Calculations on a (10-12) grain boundary in Ru with S in hole 2 with r²SCAN (VASP, on a learned potential's structure, cutoff ev: 450, mesh ang: 32, semicore: True) yield a segregation energy per defect of -1.61 eV.
With r²SCAN (VASP, on a learned potential's structure, cutoff ev: 450, mesh ang: 32, semicore: True), we obtain for the O-segregated Σ5(210) boundary in Rh (interstitial position 1) a segregation energy per defect of -1.47 eV.
Calculations on the Co Σ3(111) GB with C substituting for Co at the tight site in a 4× supercell with r²SCAN (VASP, cutoff ev: 450, mesh ang: 32) yield a segregation energy per defect of 1.02 eV and a grain boundary energy per unit area of 0.93 J/m2.
Calculations on the second structural variant of the Σ9(221) boundary in molybdenum with sulfur occupying interstice 1 with r2SCAN yield a segregation energy per defect of -2.97 eV, a grain boundary energy per unit area of 0.72 J/m2, a grain boundary expansion of 0.598 Å and a specific resistance of 1.085 fΩ m².
Calculations on the Σ11(113) Ir GB in a 2-fold simulation cell with solute N inserted into interstitial void 1 with r2SCAN yield a segregation energy per defect of 0.48 eV, a grain boundary energy per unit area of 0.91 J/m2, a grain boundary expansion of 0.341 Å and a specific resistance of 0.352 fΩ m².
Calculations on the O-decorated (10-11) grain boundary of Ru (interstitial site no. 1) with PET-MAD (a learned potential, grain ang: 16, relaxed ang: 11) yield a segregation energy per defect of -1.13 eV, a grain boundary energy per unit area of -0.97 J/m2 and a grain boundary expansion of 0.572 Å.
With PET-MAD (a learned potential), we obtain for a Σ11(113) grain boundary in Rh with substitutional P at the loose site a segregation energy per defect of -1.11 eV and a grain boundary expansion of 1.00 Å.
With LDA (VASP, on a learned potential's structure), we obtain for a Σ19 grain boundary on the (331) plane of iridium with phosphorus in interstitial hole 1 a segregation energy per defect of -2.26 eV and a grain boundary energy per unit area of -0.61 J/m2.
With r²SCAN (our DFT code, on a learned potential's structure, grain ang: 15, mesh ang: 32, relaxed ang: 10), we obtain for a Σ = 3 (111) boundary in molybdenum with one O_Mo per 2× cell at the site of large free volume a segregation energy per defect of -0.47 eV and a grain boundary energy per unit area of 1.83 J/m2.
Calculations on a Σ9(114) W grain boundary with the atom at the expanded site removed with r²SCAN (our DFT code, on a learned potential's structure, grain ang: 18, mesh ang: 40, relaxed ang: 12) yield a segregation energy per defect of -3.44 eV.
With HSE06 (our DFT code, on a learned potential's structure, coarse mesh), we obtain for a Σ13(320) grain boundary in Mo (second structure) with C atoms at interstitial sites 1 and 2 a segregation energy per defect of -2.67 eV.
With PET-MAD (a learned potential, grain ang: 16, relaxed ang: 11), we obtain for a Σ9(221) Mo grain boundary with the atom at the expanded site removed a segregation energy per defect of -0.0946 eV, a grain boundary energy per unit area of 3.369 J/m2 and a grain boundary expansion of 0.735 Å.
With LDA (VASP, on a learned potential's structure, mesh ang: 32), we obtain for a Σ7(123) grain boundary in Ir with P at interstitial site 2 and N at interstitial site 3 a segregation energy per defect of -1.66 eV.
Calculations on a Cu Σ3(111) grain boundary with a vacancy at the loose site and substitutional S at the tight site (3-fold supercell) with r2SCAN yield a segregation energy per defect of -0.229 eV, a grain boundary energy per unit area of 0.722 J/m2, a grain boundary expansion of 1.43 Å and a specific resistance of 1.138 fΩ m².
Calculations on a Σ13(134) grain boundary in Ir with C in hole 3 and F for its roomy atom and N for its tight atom with r²SCAN (our DFT code, on a learned potential's structure, grain ang: 11.5, mesh ang: 24, relaxed ang: 8.5) yield a segregation energy per defect of -1.39 eV and a grain boundary energy per unit area of 0.11 J/m2.
Calculations on Ru (10-14) GB structure 2 with C_i at site 1 with r2SCAN yield a segregation energy per defect of -1.83 eV and a grain boundary expansion of 0.361 Å.
Calculations on the Cu Σ5(100) twist GB containing a vacancy at the expanded site with r²SCAN (our DFT code, on a learned potential's structure, mesh ang: 45) yield a segregation energy per defect of -0.76 eV and a grain boundary energy per unit area of 1.027 J/m2.
With r2SCAN, we obtain for a Σ3(112) grain boundary in Mo with O in hole 1 and C in hole 2, in a 2-fold cell a segregation energy per defect of -1.48 eV, a grain boundary energy per unit area of -1.27 J/m2, a grain boundary expansion of 0.561 Å and a specific resistance of 1.346 fΩ m².
With LDA (VASP, on a learned potential's structure, mesh ang: 32), we obtain for a Σ11(332) copper grain boundary containing an interstitial oxygen impurity at site 1 a segregation energy per defect of -1.14 eV and a grain boundary energy per unit area of 0.23 J/m2.
With r²SCAN (VASP, on a learned potential's structure, cutoff ev: 450, mesh ang: 32, semicore: True), we obtain for Ru (11-22) GB with C_i (site 1) + O_i (site 3) a segregation energy per defect of -0.78 eV and a grain boundary energy per unit area of -0.27 J/m2.
Calculations on the C- and S-decorated Σ5(310) CSL boundary in Cu (configuration 2, C in interstitial position 2, S on the compressed host site) with PET-MAD (a learned potential) yield a segregation energy per defect of -0.46 eV, a grain boundary energy per unit area of 0.55 J/m2 and a grain boundary expansion of 1.38 Å.
With r²SCAN+rVV10 (VASP, on a learned potential's structure, coarse mesh), we obtain for a Σ13(134) boundary in rhodium decorated with fluorine at interstitial void 2 a segregation energy per defect of -2.47 eV.
Calculations on a Σ5 twist (100) grain boundary in Co with F in hole 3 and N for its roomy atom and B for its tight atom with PET-OMATPES (a learned potential, grain ang: 15, relaxed ang: 10) yield a segregation energy per defect of -0.63 eV and a grain boundary expansion of 0.945 Å.
With r²SCAN (our DFT code, on a learned potential's structure, mesh ang: 32), we obtain for a Σ11(113) rhodium grain boundary containing an interstitial carbon impurity at site 1 a segregation energy per defect of -0.0400 eV.